Task: estimate the GGA-PBE result for IrO2 [P42/mnm] (remark: doubtful).
Answer: average nearest-neighbor distance 1.981 Å and a-axis lattice constant 4.540 Å
In experiments on it, a = 4.51, c = 3.15 Å (rutile).

Q: What does GGA-PBEsol give for the (010) surface of TaNbC2 [R-3m] (7.9 Å film)?
A: The average nearest-neighbor distance is 2.140 Å, the slab thickness d between the centres of the outermost atoms is 6.293 Å and the minimum atomic pair distance r_min is 2.070 Å.

Task: estimate the GGA-PBE result for the HfNi4As2(0 0 1) surface [P42/mnm, tetragonal] (5.6 Å thick film).
Answer: average nearest-neighbor distance 2.386 Å, slab thickness d between the centres of the outermost atoms 4.141 Å and minimum atomic pair distance r_min 2.286 Å

Task: estimate the r²SCAN result for the AcN(10-10) surface [P63mc, hexagonal] (3.7 Å thick film).
Answer: average nearest-neighbor distance 2.407 Å, slab thickness d between the centres of the outermost atoms 1.534 Å and minimum atomic pair distance r_min 2.407 Å

Task: estimate the GGA-PBE result for the (11-20) surface of In5P2As3 [R3m] (6.5 Å film).
Answer: average nearest-neighbor distance 2.606 Å, slab thickness d between the centres of the outermost atoms 4.905 Å and minimum atomic pair distance r_min 2.543 Å

Q: What does GGA-PBEsol give for the Pt2GeSi(0 1 0) surface [Pmc21, orthorhombic] (6.0 Å thick film)?
A: The average nearest-neighbor distance is 2.370 Å, the slab thickness d between the centres of the outermost atoms is 4.450 Å and the minimum atomic pair distance r_min is 2.316 Å.

Q: What does PBE+D3(BJ) give for a sheet of WS2 [P63/mmc, hexagonal] (3-layer slab)?
A: The average nearest-neighbor distance is 2.409 Å, the thickness between the outermost atoms is 15.31 Å and the average interlayer distance d is 6.081 Å.

Q: What does GGA-PBE give for the WP2(1 0 0) surface [C2/m, monoclinic] (11.2 Å thick film)?
A: The average nearest-neighbor distance is 2.424 Å, the slab thickness d between the centres of the outermost atoms is 9.525 Å and the minimum atomic pair distance r_min is 2.253 Å.

Task: estimate the GGA-PBEsol result for the Li2IrGa(1 1 0) surface [F-43m, cubic] (8.4 Å thick film).
Answer: average nearest-neighbor distance 2.501 Å, slab thickness d between the centres of the outermost atoms 7.481 Å and minimum atomic pair distance r_min 2.449 Å

Q: What does LDA give for the Co4Cu(0 0 1) surface [Immm, orthorhombic] (18.2 Å thick film)?
A: The average nearest-neighbor distance is 2.376 Å, the slab thickness d between the centres of the outermost atoms is 16.87 Å and the minimum atomic pair distance r_min is 2.349 Å.

Task: estimate the GGA-PBE result for the alpha-cristobalite SiO2(0 0 1) surface [P41212, tetragonal] (12.4 Å thick film).
Answer: average nearest-neighbor distance 1.604 Å, slab thickness d between the centres of the outermost atoms 11.64 Å and minimum atomic pair distance r_min 1.523 Å

Task: estimate the GGA-PBE result for a (11-20) film of Al4P2S3 (thickness: approx. 8 Å, indexing: ordered cell, substitution: O for outermost S).
Answer: average nearest-neighbor distance 2.193 Å, thickness between the outermost atoms 7.560 Å and nearest-neighbor distance between a substituted site and the rest of the film 1.873 Å

Q: What does GGA-PBE give for the (100) surface of LuInO3 [C2/m] (11.7 Å film)?
A: The average nearest-neighbor distance is 2.156 Å, the slab thickness d between the centres of the outermost atoms is 10.20 Å and the minimum atomic pair distance r_min is 2.087 Å.

Q: What does LDA give for the WAl5(10-10) surface [P6322, hexagonal] (12.6 Å thick film)?
A: The average nearest-neighbor distance is 2.661 Å, the slab thickness d between the centres of the outermost atoms is 11.30 Å and the minimum atomic pair distance r_min is 2.558 Å.

Task: estimate the GGA-PBEsol result for the CoNiSi2(1 0 0) surface [Pmn21, orthorhombic] (4.7 Å thick film).
Answer: average nearest-neighbor distance 2.223 Å, slab thickness d between the centres of the outermost atoms 3.037 Å and minimum atomic pair distance r_min 2.204 Å

Q: What does GGA-PBE give for the (10-10) facet of moncheite (PtTe2) (14.0 Å thick film)?
A: The average nearest-neighbor distance is 2.680 Å, the slab thickness d between the centres of the outermost atoms is 12.70 Å and the minimum atomic pair distance r_min is 2.660 Å.

Task: estimate the GGA-PBEsol result for the (11-20) surface of TiSnSe [P3m1] (5.0 Å film).
Answer: average nearest-neighbor distance 2.566 Å, slab thickness d between the centres of the outermost atoms 4.730 Å and minimum atomic pair distance r_min 2.441 Å

Q: What does GGA-PBE give for the CoNiGeSi(0 0 1) surface [P21, monoclinic] (9.2 Å thick film)?
A: The average nearest-neighbor distance is 2.337 Å, the slab thickness d between the centres of the outermost atoms is 8.064 Å and the minimum atomic pair distance r_min is 2.257 Å.

Task: estimate the GGA-PBE result for a (001) film of TaC (t ≈ 13 Å, outermost Ta atoms replaced with Mo).
Answer: average nearest-neighbor distance 2.165 Å, thickness between the outermost atoms 11.24 Å and nearest-neighbor distance between a substituted site and the rest of the film 2.035 Å

Q: What does GGA-PBEsol give for the In2GaP2As(11-20) surface [P3m1, trigonal] (8.2 Å thick film)?
A: The average nearest-neighbor distance is 2.455 Å, the slab thickness d between the centres of the outermost atoms is 7.059 Å and the minimum atomic pair distance r_min is 2.351 Å.

Q: What does GGA-PBEsol give for the beta-Ag2Te(0 0 1) surface [P21/c, monoclinic] (3.8 Å thick film)?
A: The average nearest-neighbor distance is 2.641 Å, the slab thickness d between the centres of the outermost atoms is 1.586 Å and the minimum atomic pair distance r_min is 2.641 Å.

Q: What does GGA-PBEsol give for the LiInTe2(11-20) surface [P3m1, trigonal] (4.5 Å thick film)?
A: The average nearest-neighbor distance is 2.678 Å, the slab thickness d between the centres of the outermost atoms is 3.199 Å and the minimum atomic pair distance r_min is 2.641 Å.

Q: What does GGA-PBE give for the (100) surface of PbPd2As2 [P4/nmm] (4.4 Å film)?
A: The average nearest-neighbor distance is 2.585 Å, the slab thickness d between the centres of the outermost atoms is 2.560 Å and the minimum atomic pair distance r_min is 2.487 Å.

Q: What does GGA-PBEsol give for the rocksalt YBi(1 1 0) surface (8.8 Å thick film)?
A: The average nearest-neighbor distance is 3.072 Å, the slab thickness d between the centres of the outermost atoms is 7.084 Å and the minimum atomic pair distance r_min is 3.006 Å.

Q: What does GGA-PBEsol give for the MnZn(1 1 0) surface [Pm-3m, cubic] (8.3 Å thick film)?
A: The average nearest-neighbor distance is 2.560 Å, the slab thickness d between the centres of the outermost atoms is 6.714 Å and the minimum atomic pair distance r_min is 2.557 Å.

Task: estimate the GGA-PBEsol result for the face-centered cubic Pd(1 1 0) surface (6.8 Å thick film).
Answer: average nearest-neighbor distance 2.662 Å, slab thickness d between the centres of the outermost atoms 5.302 Å and minimum atomic pair distance r_min 2.651 Å

Q: What does r²SCAN give for a (110) film of AlSb (t ≈ 9 Å, outermost Sb atoms replaced with P)?
A: The average nearest-neighbor distance is 2.446 Å, the thickness between the outermost atoms is 6.167 Å and the nearest-neighbor distance between a substituted site and the rest of the film is 2.344 Å.

Task: estimate the GGA-PBE result for the Pd2GeSi(1 0 0) surface [Pmn21, orthorhombic] (5.2 Å thick film).
Answer: average nearest-neighbor distance 2.436 Å, slab thickness d between the centres of the outermost atoms 3.342 Å and minimum atomic pair distance r_min 2.391 Å

Q: What does GGA-PBE give for the HfPdSi(0 1 0) surface [Pnma, orthorhombic] (7.8 Å thick film)?
A: The average nearest-neighbor distance is 2.535 Å, the slab thickness d between the centres of the outermost atoms is 6.075 Å and the minimum atomic pair distance r_min is 2.412 Å.

Q: What does GGA-PBEsol give for the (001) surface of B20 NiSi [P213] (4.5 Å film)?
A: The average nearest-neighbor distance is 2.272 Å, the slab thickness d between the centres of the outermost atoms is 2.830 Å and the minimum atomic pair distance r_min is 2.254 Å.

Task: estimate the rev-vdW-DF2 result for a sheet of W2S3Se [P2/m, monoclinic] (1-layer).
Answer: average nearest-neighbor distance 2.434 Å, thickness between the outermost atoms 3.312 Å, a-axis lattice constant 3.201 Å and lattice constant b 5.538 Å

Task: estimate the GGA-PBEsol result for the YAl2N3(1 1 0) surface [Cmc21, orthorhombic] (10.0 Å thick film).
Answer: average nearest-neighbor distance 1.922 Å, slab thickness d between the centres of the outermost atoms 8.431 Å and minimum atomic pair distance r_min 1.811 Å